With MS-PBEl, we obtain for ZrNiAs in P6$_{3}$/mmc, hexagonal a density of electronic states g(E) within roughly 0.2 eV on either side of the Fermi level of 0.600 states/eV per atom.

Calculations on TaNbWRu$_{3}$ in Pm, monoclinic with PBEsol yield a density of electronic states g(E) within roughly 0.2 eV on either side of the Fermi level of 0.475 states/eV per atom, a G$_{H}$ of 99.76 GPa, a VRH Young's modulus of 267.6 GPa, a direction-averaged ω$_{p}$ of 3.536 eV, a ρ × λ (directional average) of 17.56 10⁻¹⁶ Ω m² and a Hill-averaged Poisson ratio of 0.341.

With WC+SOC, we obtain for Sr$_{2}$RuGa in R3m, rhombohedral (-0.75% isotropic strain within the (0001) plane) a density of electronic states g(E) within roughly 0.2 eV on either side of the Fermi level of 0.805 states/eV per atom and a mean Fermi velocity ⟨v$_{F}$⟩ of 3.653 10⁵ m/s.

With r2SCAN+rVV10, we obtain for MnSeF in P3m1 a density of electronic states g(E) within roughly 0.2 eV on either side of the Fermi level of 0.324 states/eV per atom, a mean Fermi velocity ⟨v$_{F}$⟩ of 3.209 10⁵ m/s, a spin polarisation in the vicinity of the Fermi level of 99.99 % and a highest spin magnetic moment among all atomic sites of 3.991 μB.

Calculations on L12 TiIr$_{3}$ in Pm-3m, cubic with PBEsol yield a density of electronic states g(E) within roughly 0.2 eV on either side of the Fermi level of 0.668 states/eV per atom and a mean Fermi velocity ⟨v$_{F}$⟩ of 4.886 10⁵ m/s.

Calculations on NbTiC in Pmmn with r2SCAN+rVV10 yield a density of electronic states g(E) within roughly 0.2 eV on either side of the Fermi level of 0.572 states/eV per atom.

Calculations on ReB$_{3}$ in R-3m, rhombohedral with LAK yield a density of electronic states g(E) within roughly 0.2 eV on either side of the Fermi level of 0.312 states/eV per atom.

With LDA, we obtain for TiTa$_{2}$Si$_{6}$ in C222, orthorhombic a density of electronic states g(E) within roughly 0.2 eV on either side of the Fermi level of 0.244 states/eV per atom.

Calculations on SrNi2Si in Pmmn with r2SCAN yield a density of electronic states g(E) within roughly 0.2 eV on either side of the Fermi level of 0.381 states/eV per atom.

Calculations on Mg$_{3}$RhGa$_{2}$ in Immm, orthorhombic (uniaxially strained by -1% along [100]) with PBEsol yield a density of electronic states g(E) within roughly 0.2 eV on either side of the Fermi level of 0.470 states/eV per atom, a ΔE vs. the undeformed cell of 0.209 meV per atom and a tension-positive uniaxial stress of -0.210 GPa.

With r2SCAN, we obtain for Ti$_{2}$GaC in R-3m, rhombohedral a density of electronic states g(E) within roughly 0.2 eV on either side of the Fermi level of 0.314 states/eV per atom, a mean Fermi velocity ⟨v$_{F}$⟩ of 4.700 10⁵ m/s, a direction-averaged ω$_{p}$ of 4.032 eV, a Drude plasma frequency for light polarized in the basal plane of 4.592 eV, a c-axis unscreened plasma energy of 2.566 eV and a ρ × λ (directional average) of 15.90 10⁻¹⁶ Ω m².

With r2SCAN, we obtain for TaAl in Cmmm, orthorhombic a density of electronic states g(E) within roughly 0.2 eV on either side of the Fermi level of 0.353 states/eV per atom, a mean Fermi velocity ⟨v$_{F}$⟩ of 6.100 10⁵ m/s, a direction-averaged ω$_{p}$ of 5.310 eV and a ρ × λ (directional average) of 13.60 10⁻¹⁶ Ω m².

Calculations on LaRhSi in P4/nmm, tetragonal (cell parameters taken from CaRhSi) with r2SCAN+SOC yield a density of electronic states g(E) within roughly 0.2 eV on either side of the Fermi level of 0.642 states/eV per atom.

With HSEsol, we obtain for Sc$_{2}$ZrAg$_{3}$ in P4/mmm, tetragonal (cell parameters taken from Sc$_{2}$ZrPd$_{3}$) a density of electronic states g(E) within roughly 0.2 eV on either side of the Fermi level of 0.685 states/eV per atom.

Calculations on Sc$_{2}$InAlC in P4/mmm, tetragonal with MS2 yield a density of electronic states g(E) within roughly 0.2 eV on either side of the Fermi level of 0.163 states/eV per atom.

Calculations on BaAgIn6 in P4/mmm with vdW-DF3-opt2 (remark: doubtful) yield a density of electronic states g(E) within roughly 0.2 eV on either side of the Fermi level of 0.288 states/eV per atom.

Calculations on MgSc$_{2}$Ta in Cmmm, orthorhombic with HSE12s (remark: doubtful: it relaxed to a cell whose proportions differ from the given one's by over 8%) yield a density of electronic states g(E) within roughly 0.2 eV on either side of the Fermi level of 0.857 states/eV per atom and a mean Fermi velocity ⟨v$_{F}$⟩ of 2.776 10⁵ m/s.

With WC, we obtain for TaNiSi in F-43m (at 20 GPa) a density of electronic states g(E) within roughly 0.2 eV on either side of the Fermi level of 0.685 states/eV per atom and a mean Fermi velocity ⟨v$_{F}$⟩ of 4.063 10⁵ m/s.

Calculations on Au2Sn in I4/mcm with PBEsol (remark: doubtful) yield a density of electronic states g(E) within roughly 0.2 eV on either side of the Fermi level of 0.322 states/eV per atom.

With optB86b-vdW, we obtain for Al4NAs3 in Amm2 (+1% biaxial strain in the (001) plane) (remark: doubtful: the average over energy may be far from the value at the Fermi level itself, and can even change the other way) a density of electronic states g(E) within roughly 0.2 eV on either side of the Fermi level of 0.112 states/eV per atom.

With BEEF-vdW, we obtain for Ga7Sn3 in C2/m (remark: doubtful) a density of electronic states g(E) within roughly 0.2 eV on either side of the Fermi level of 0.403 states/eV per atom.

Calculations on MoIr in Cmmm, orthorhombic with HSE06 yield a density of electronic states g(E) within roughly 0.2 eV on either side of the Fermi level of 0.649 states/eV per atom and a mean Fermi velocity ⟨v$_{F}$⟩ of 4.454 10⁵ m/s.

With PBEsol, we obtain for Ba$_{2}$PtAu in Amm2, orthorhombic (external pressure of 3 GPa) a density of electronic states g(E) within roughly 0.2 eV on either side of the Fermi level of 0.541 states/eV per atom and a mean Fermi velocity ⟨v$_{F}$⟩ of 5.323 10⁵ m/s.

With TM, we obtain for Ca2VO4 in I4/mmm a density of electronic states g(E) within roughly 0.2 eV on either side of the Fermi level of 0.313 states/eV per atom, a spin polarisation in the vicinity of the Fermi level of 86.84 % and a highest spin magnetic moment among all atomic sites of 0.846 μB.

Calculations on Sr$_{2}$AgGa in Fm-3m, cubic with HSEsol yield a density of electronic states g(E) within roughly 0.2 eV on either side of the Fermi level of 0.650 states/eV per atom and a mean Fermi velocity ⟨v$_{F}$⟩ of 5.380 10⁵ m/s.

With HISS, we obtain for TiNbSi in I4mm a density of electronic states g(E) within roughly 0.2 eV on either side of the Fermi level of 0.710 states/eV per atom and a mean Fermi velocity ⟨v$_{F}$⟩ of 3.108 10⁵ m/s.

With MN12-SX, we obtain for Pd$_{3}$Ag in Pm-3m, cubic (-0.75% isotropic strain within the (001) plane) a density of electronic states g(E) within roughly 0.2 eV on either side of the Fermi level of 0.580 states/eV per atom.

Calculations on SrYAu$_{2}$Zn$_{2}$ in P-3m1, trigonal with PBEsol yield a density of electronic states g(E) within roughly 0.2 eV on either side of the Fermi level of 0.668 states/eV per atom, a direction-averaged ω$_{p}$ of 4.659 eV, a Drude plasma frequency for light polarized in the basal plane of 5.382 eV, a c-axis unscreened plasma energy of 2.683 eV, a ρ × λ (directional average) of 14.12 10⁻¹⁶ Ω m² and an ab-plane ρ × λ of 10.98 10⁻¹⁶ Ω m².

With r2SCAN+SOC, we obtain for TiTaRe$_{2}$ in Pmmm, orthorhombic a density of electronic states g(E) within roughly 0.2 eV on either side of the Fermi level of 0.471 states/eV per atom and a mean Fermi velocity ⟨v$_{F}$⟩ of 5.812 10⁵ m/s.

With r2SCAN, we obtain for RhNiCu in P3m1, trigonal a density of electronic states g(E) within roughly 0.2 eV on either side of the Fermi level of 0.718 states/eV per atom, a mean Fermi velocity ⟨v$_{F}$⟩ of 4.449 10⁵ m/s, a spin polarisation in the vicinity of the Fermi level of -42.64 % and a highest spin magnetic moment among all atomic sites of 0.850 μB.

Calculations on Sc2CoAg in P4/mmm (at 6 GPa) with HSE06 yield a density of electronic states g(E) within roughly 0.2 eV on either side of the Fermi level of 0.519 states/eV per atom, a spin polarisation in the vicinity of the Fermi level of 10.05 % and a highest spin magnetic moment among all atomic sites of 1.643 μB.

With PBEsol, we obtain for Heusler MnCo$_{2}$Sn (uniaxially strained by +1.5% along [110]) a density of electronic states g(E) within roughly 0.2 eV on either side of the Fermi level of 0.336 states/eV per atom, a mean Fermi velocity ⟨v$_{F}$⟩ of 5.248 10⁵ m/s, a spin polarisation in the vicinity of the Fermi level of 80.70 %, a highest spin magnetic moment among all atomic sites of 3.152 μB, a ΔE vs. the undeformed cell of 2.011 meV per atom and a tension-positive uniaxial stress of 3.420 GPa. Experiment gives unstrained MnCo2Sn (L2_1, Fm-3m) an ordered moment of 3.6 μB (for Mn).